wurtzite AlN with Ca on 8.33% of the cation sites and Si on 8.33% of the cation sites, (0001) film at 0% biaxial strain, one quasi-random Al40Ca4Si4N48 cell, lowest unconstrained path found for polarization reversal in 48 formula units
functional: r²SCAN+rVV10
remark: not checked against measurements
ferroelectric switching energy barrier: 80.4 meV per formula unit

gas-phase dissociative electron attachment e⁻ + Hf(NMe2)3(OH) → Hf(NMe2)3 + OH⁻
functional: ωB97M-V//ωB97X-D3(BJ)
remark: not checked against measurements
thermochemical threshold at 0 K: 4.14 eV

t-ZrO₂, Wᵢ
functional: r²SCAN with HSE06 band edges
remark: a lower state may be missing
zero-phonon line for electron capture in charge state +3: 2.85 eV
Franck–Condon shift for electron capture at charge +3: 0.72 eV
average phonon energy for electron capture in charge state +3: 60 meV
HR factor S, lower limit (e⁻ capture, charge state +3): 12.0
classical NMP barrier (e⁻ capture, initial charge state +3): 1.58 eV
emission bandwidth at 300 K for electron capture by a center of charge +3: 0.54 eV

I-covered Al(110) at a coverage of 6.7 I atoms/nm², starting from the clean surface, reaction 1/2 I2(g) → I(surface), 0.90 nm² cell
functional: RPBE//r²SCAN+rVV10
remark: r2SCAN+rVV10 missed its lab check
ΔE_r averaged over coverage from 0 to this value: -1.04 eV
incremental reaction energy, averaged from 4.4 per nm² up to this coverage: -0.59 eV

amorphous InGaZnO₄ with a low mass density of 5.24 g cm⁻³, nearest metal to an H on metal at interstitial H (charge -1)
functional: HSE06 ΔSCF on r²SCAN geometries
remark: not checked against measurements; a learned potential made the glass; without the cell's charged background, about 0.2 eV higher per unit of positive charge; some sites include a lasting rearrangement of the glass; most sites probably have a lower form
In 3d BE shift vs. the defect-free film's In mean (average of 10 In sites): -0.27 eV
lowest In 3d chemical shift from the mean indium binding energy in the defect-free film (10 sites where the atom is indium): -0.64 eV
highest indium 3d binding-energy shift among the 10 sites occupied by indium, with that element's mean in the defect-free film taken as zero: 0.46 eV
average In 3d binding energy of the 5 sites bonded to 4 O and 1 H minus the average for In in the defect-free film: -0.24 eV
average In 3d binding energy of the 5 sites bonded to 5 O and 1 H minus the average for In in the defect-free film: -0.30 eV

monoclinic HfO₂ [P2₁/c], N(O)-N(O) pair, charge -1, spin 1/2, on the O site with 4 Hf at a mean 2.20 Å and the O site with 4 Hf at a mean 2.20 Å, about Ci symmetry, nucleus: O with 3 Hf at 2.03 to 2.11 Å, 2.94 Å from the atom with the most spin, mean of 2 alike
functional: DD-PBE0 on HSE06 geometries
remark: this charge is never the stable one
¹⁷O hyperfine coupling (A_xx + A_yy + A_zz)/3: -2.67 MHz
¹⁷O anisotropic HFCC A_aniso (A∥ = A_iso + 2A_aniso): -1.14 MHz
eQV_zz/h at the ¹⁷O nucleus: -0.72 MHz
Voronoi spin population of the atom: 0.005 electrons

O vacancy near the amorphous La₂O₃/amorphous HfO₂ interface, 3.5 Å into the amorphous La2O3 from interface 2, at a site bonded to 4 La
functional: TASK
remark: one site in one model; a nearby site is lower; a lower state of another sort isn't counted; includes a wider rearrangement of the stack; not converged with the cell's size; a lower structure may be missing; the same calculation in HSE06 missed its lab check
spacing of the (q/q−1) and (q+1/q) charge transition levels, U_eff = ε(q/q−1) − ε(q+1/q), at q = +1: 1.27 eV

Hf-doped Rh(111) (one substitutional dopant, site 4.3 Å below the surface)
functional: rev-vdW-DF2
height of the hafnium atom over the uppermost atoms of the pristine surface: -4.31 Å
off-center displacement of Hf: 0.02 Å
Hf–Rh NN distance: 2.69 Å
atoms-in-molecules (AIM) charge of hafnium: 1.57 e
maximum host-atom displacement Δr_max: 0.09 Å

gaseous tris(tert-butyl)aluminium (Al(tBu)3), Al atom (bonded to 3 C), isolated molecule
functional: RPBE ΔSCF on r²SCAN+rVV10 geometries
remark: its lab check passed, but lacked some of these elements; its calibration, in a metal, may not carry over
vacuum-referenced Al 2p3/2 core-level binding energy calibrated against one experimental peak: 78.65 eV

titanium silicide (TiSi₂) [Fddd], Oᵢ diffusion, with a the shortest axis and c the longest, in the fastest direction, along [100], under 1 bar each of H2O and H2, as if the solution stayed dilute and no compound formed
functional: r²SCAN+rVV10 + harmonic transition-state theory on rescaled r²SCAN geometries and vibrations
remark: not checked against measurements; reaching this path from the most stable site may cost more
log10 permeability in atoms/(m·s) at 100 °C: -2.6
log10 permeability in atoms/(m·s) at 400 °C: 7.6
log10 permeability in atoms/(m·s) at 800 °C: 12.5

gaseous WH2F2⁻, quartet, anion of: difluorodihydridotungsten
functional: PBE0-D3(BJ)//ωB97X-D3(BJ)
remark: a ground state's spin is unsure
electronic energy difference E(doublet) − E(quartet): 0.23 eV

W (110), bare, reaction HfCp(NMe2)3 → C11H22HfN3* + H* (by C-H scission; HfCp(NMe2)3 = (cyclopentadienyl)tris(dimethylamido)hafnium) at a full inhibitor layer of diethyl sulfide (bound by Et2S → C2H5S* + C2H5*; 2.7 per nm²), 1.48 nm² cell, gas at 10 Pa
functional: transition-state theory on optB88-vdW//r²SCAN+rVV10
remark: not checked against measurements; the inhibitors move aside, over an unknown barrier; with estimated vibrations
activation energy of the reaction from the adsorbed state, from the local Arrhenius slope at 250 °C: 1.44 eV
log k (base 10, k in s⁻¹) for the surface reaction from the adsorbed state at 250 °C: -5.7
lg(k_rev/s⁻¹), T = 250 °C: 10.0
log10 of the reaction probability at 250 °C: -16.9

gas-phase reaction [InCl2I]2 → 2 InCl2I
functional: ωB97M-V//PBE0-D3(BJ)
298 K dissociation enthalpy: 123.0 kJ/mol
ΔG_r at 298 K and 1 bar: 68 kJ/mol
ΔG_r at 500 K and 1 bar: 28 kJ/mol
ΔG_r at 700 K and 1 bar: -11 kJ/mol

Y-substituted wurtzite Zn₀.₆₇Mg₀.₃₃O (cation-site fraction 4.17%) with compensating cation vacancies (cation-site fraction 2.08%), stress-free, one quasi-random Zn29Mg16Y2O48 cell
functional: r2SCAN
remark: not checked against measurements
electromechanical coupling coefficient k_t²: 15.8 %

anatase TiO2 with 1 Al for Ti and 1 interstitial Li in 16 formula units, lowest arrangement found, stress-free, space group C2, the ideal anatase cell's axes a ≤ b
functional: PBEsol
remark: not checked against measurements
unit cell parameter a: 3.780 Å
cell parameter along the b axis: 3.780 Å
lattice parameter c: 9.483 Å
formula unit volume V_fu: 33.86 Å3
maximum angular distortion of the unit cell from 90°: 0.1 deg

wurtzite ZnO [P63mc], In on Zn's site next to a vacancy of Zn, charge -1
functional: r2SCAN
remark: such values missed their lab check, which had only other elements
initial-state chemical shift of the Zn 2p binding energy with respect to the defect-free host, averaged over 2 atoms located 2.9 Å from the center of the defect: -0.36 eV
initial-state shift in Zn 2p core-electron binding energy (ΔCEBE) from its perfect-crystal value, for a single atom 3.5 Å from the defect center: -0.65 eV
initial-state shift in Zn 2p core-electron binding energy (ΔCEBE) from its perfect-crystal value, for a single atom 3.6 Å from the defect center: -0.33 eV
initial-state chemical shift of the Zn 2p binding energy with respect to the defect-free host, averaged over 2 atoms located 4.2 Å from the center of the defect: -0.69 eV
initial-state chemical shift of the Zn 2p binding energy with respect to the defect-free host, averaged over 2 atoms located 4.4 Å from the center of the defect: -0.66 eV

rhombohedral AlF₃, Cl(F)
functional: r²SCAN with HSE06 band edges
remark: such peaks were too low in GaN
luminescence band maximum for radiative capture of an electron by the defect with charge +1: 6.31 eV

Ru (0001), bare, reaction Hf(NMe2)4 → C8H23HfN4* + H* (by C-H scission; Hf(NMe2)4 = tetrakis(dimethylamido)hafnium) at a full inhibitor layer of pyridine (bound by pyridine → pyridine*; 2.5 per nm²), 1.57 nm² cell
functional: optB88-vdW//r²SCAN+rVV10
remark: not checked against measurements; the inhibitors move aside, over an unknown barrier
ΔE_rxn (separated reactants → adsorbed products): -0.29 eV

methylated amorphous SiO2 (a model of SiOCH), with 2.8 Si-CH3 and 1.4 OH per nm², diethyl sulfide adsorbed, 1.45 nm² cell
functional: rev-vdW-DF2//r²SCAN+rVV10
remark: not checked against measurements; one patch of a glass that a learned potential made; the slab may have a lower form
ΔE_ads for the molecularly adsorbed state (negative = stable): -0.71 eV

β-Si₃N₄, C(Si)-Oᵢ pair, charge -1, spin 1/2, about C1 symmetry, nucleus: N with 3 Si at 1.72 to 1.76 Å, 2.92 Å from the atom with the most spin
functional: HSE06
remark: this charge is never the stable one
¹⁴N principal hyperfine coupling constant (smallest in magnitude): 0.32 MHz
nitrogen-14 hyperfine interaction tensor eigenvalue with the middle absolute value: 0.32 MHz
largest-magnitude principal component of the nitrogen-14 hyperfine interaction: 8.87 MHz
core-polarization contribution to the ¹⁴N isotropic hyperfine coupling constant: -2.67 MHz

an isolated pair of neutral Ca and Sr atoms, lowest electronic state found, relative to the separate atoms
functional: scalar-relativistic CCSD(T)
remark: not checked against measurements
pair interaction energy at an interatomic distance of 1.5 Å: 26.80 eV
pair interaction energy at an interatomic distance of 1.6 Å: 19.91 eV
pair interaction energy at an interatomic distance of 1.8 Å: 11.51 eV
pair interaction energy at an interatomic distance of 2 Å: 7.148 eV
pair interaction energy at an interatomic distance of 2.2 Å: 4.837 eV
pair interaction energy at an interatomic distance of 2.4 Å: 3.585 eV

(0001) face of AlN with NH₂ on three quarters of the surface aluminum atoms and NH₃ on the remainder, after MoF₆ converts one N-H* site to N-MoF₅* with loss of HF, H2 adsorbed, 1.00 nm² cell
functional: r²SCAN+rVV10
remark: the polar slab has an unscreened field; the precursor's own reaction is doubtful; the reference surface relaxed to a lower form
dipole moment change per cell upon adsorption (positive end outward = positive): 0.03 e Å
zero-point vibrational energy correction to E_ads: 0.06 eV
adsorption entropy ΔS_ads at 250 °C and 1 bar, harmonic approximation: -78 J/(mol K)

TiN(111) ending in a complete oxygen layer at the would-be nitrogen sites, with every third O atom bonded to H, MoCl5 adsorbed, 0.93 nm² cell, gas at 10 Pa
functional: transition-state theory on r²SCAN+rVV10
remark: not checked against measurements; includes a rearrangement of the surface
base-10 logarithm of the equilibrium fractional coverage of the intact adsorbate at 250 °C, without reactions: 0.0

amorphous CoSi2, melt-quenched, atoms at rest
functional: LDA + Kubo-Greenwood on PBEsol geometries
remark: the same calculation in r2SCAN missed its lab check on glasses; the true value may be far higher, owing to localization; such Si-rich glasses come out far too low; not fully relaxed; a learned potential made the glass
residual resistivity: 283 uOhm cm

AlEt3 adsorbed on bare cubic TaN(100), distorted, coverage 0.65 per nm², intact
functional: r²SCAN+rVV10
remark: the thin slab distorts; the surface is metastable, as it has a lower form
shortest adsorbate–surface C–Ta distance: 2.58 Å
shortest adsorbate–surface H–Ta distance: 2.23 Å
shortest adsorbate–surface Al–N distance: 1.89 Å
largest change in Al–C bond distance upon adsorption: 0.109 Å
largest change in C–H bond distance upon adsorption: 0.010 Å

amorphous Ga2O3, Ga atom (bonded to 4 O; 3.96 Å from the defect) at an O vacancy (charge 0; the missing O was bonded to 3 Ga; nearest metals Ga at 1.3 Å, Ga at 1.7 Å, Ga at 2.4 Å, Ga at 3.3 Å and Ga at 3.7 Å)
functional: LAK on r²SCAN geometries
remark: such values missed their lab check; a learned potential made the glass
gallium-71 quadrupolar coupling C_Q: 22.8 MHz

free-standing (101) slab of polar orthorhombic (Pca21) Hf₀.₅Zr₀.₅O₂ with 8 cation layers, polar axis c, Hf and Zr in alternate planes, with 2 × (F⁻ added on the positive face and O replaced by F on the negative face) per 37 Å² cell
functional: one-shot HSE06 on r²SCAN+rVV10 orbitals and geometries
remark: not checked against measurements; it may have no barrier to the lower form; only metastable; the k-mesh can miss a band edge
ionisation energy E_I on the P+ side: 6.67 eV
ionization potential of the negatively polarized surface: 7.82 eV
E_ea (positively polarised face): 1.75 eV
χ (P⁻ surface): 2.89 eV
calculated E_gap (counting any surface states): 4.92 eV

4H-SiC, Niᵢ, 4H polytype, charge +2, spin 1, about C3v symmetry, nucleus: Ni with 6 C at 2.08 to 2.26 Å and 6 Si at 2.15 to 2.56 Å, part of the defect and with the most spin
functional: HSE06
remark: transition-metal guests' couplings missed their lab check; much of the isotropic part may be the PAW potential's error; the orbital term is left out, and may be large
⁶¹Ni principal hyperfine coupling constant of smallest magnitude: 58.0 MHz
principal component of A(⁶¹Ni) with the second-largest absolute value: 58.0 MHz
largest-magnitude principal value of the ⁶¹Ni hyperfine tensor: 60.5 MHz
core-electron contribution to the isotropic hyperfine constant A_iso of nickel-61: 60.6 MHz

the gas-phase dissociation WBr6⁻ → WBr5⁻ + Br
functional: ωB97M-V//ωB97X-D3(BJ)
remark: not checked against measurements; far from the other functionals
D(0 K): 1.80 eV

C at the Σ7 (111) twist grain boundary in fcc Cu, interstitial, 0.86 solute atoms per nm²
functional: r2SCAN
remark: the solute changed the boundary's structure
shortest C–Cu interatomic distance: 1.94 Å
Bader charge q_B of the C impurity: -0.97 e
Δδ_n (normal expansion, relative to clean GB): 0.04 Å

Be and Zr co-doped wurtzite AlN (8.33% and 8.33% of cation sites, respectively), stress-free, one quasi-random Al40Be4Zr4N48 cell
functional: r²SCAN+rVV10
theoretical density: 3.533 g/cc
effective polar phonon frequency perpendicular to c: 627 1/cm
effective frequency of polar phonons polarised along c: 493 1/cm

gaseous AlEt, name: ethylaluminium
functional: PBE0-D3(BJ)//ωB97X-D3(BJ)
vertical IP: 7.43 eV
ionization energy (adiabatic): 7.33 eV